Calculations on HgZrF6 (space group R-3) with r2SCANh+SOC yield a theoretical min. direct gap of 5.894 eV.
With HSE06, we obtain for In2GaAlAs4 (space group R3m) a theoretical min. direct gap of 0.794 eV.
Calculations on ZnCdTe2 (space group No. 25) (-2% equibiaxial strain in (001)) with HSE06 yield a theoretical min. direct gap of 1.736 eV, a strain energy of 4.354 meV per atom and a mean in-plane stress σ∥ (positive = tensile) of -1.109 GPa.
With CAM-B3LYP, we obtain for SnSiO4 (space group No. 65) a theoretical min. direct gap of 7.391 eV.
With HSE06, we obtain for Al4P3Sb (space group No. 121) a theoretical min. direct gap of 1.848 eV.
With LDA, we obtain for HgCu2SiSe4 (space group No. 121) (-4.5% equibiaxial strain in (001)) (remark: doubtful: the gap is so narrow that the bands may be crossed or inverted) a theoretical min. direct gap of 0.048 eV.
Calculations on Mn2La2O3Te2 (space group No. 139) (-1.6% equibiaxial strain in (100)) with TPSS yield a theoretical min. direct gap of 0.611 eV.
With HSE06, we obtain for Sr6SnO8 (space group Fm-3m) a theoretical min. direct gap of 4.047 eV.
With HISS, we obtain for Mg3CdO4 (space group No. 160) a theoretical min. direct gap of 3.383 eV.
With HSE06+D3(BJ), we obtain for As4S3O (space group No. 1) a theoretical min. direct gap of 1.275 eV.
Calculations on hexagonal GeSb4Te7 (space group P-3m1) (+0.8% uniaxial strain along [1-100]) with HISS yield a theoretical min. direct gap of 0.588 eV.
Calculations on Hg2PI2 (space group No. 2) with HSE06+D3(BJ) yield a theoretical min. direct gap of 2.225 eV, a mh* (harmonic average over directions) of 0.883 m_0, a Voigt–Reuss–Hill shear modulus of 10.59 GPa, a Young's modulus (Voigt–Reuss–Hill average) of 26.85 GPa, a polycrystalline Poisson's ratio ν (Hill average) of 0.267 and a polycrystalline longitudinal sound velocity of 2.129 km/s.
With PBEsol, we obtain for BAl2N3 (space group No. 9) ((100) plane strained biaxially by +2%, remaining dimensions unchanged) a theoretical min. direct gap of 3.066 eV.
With PBEsol, we obtain for IrScMgSi (space group No. 216) a theoretical min. direct gap of 1.047 eV.
With LDA, we obtain for YAgO2 (space group P63/mmc) (at 4 GPa) a theoretical min. direct gap of 2.939 eV.
Calculations on InCuSTe (space group No. 24) with revM11 yield a theoretical min. direct gap of 5.137 eV.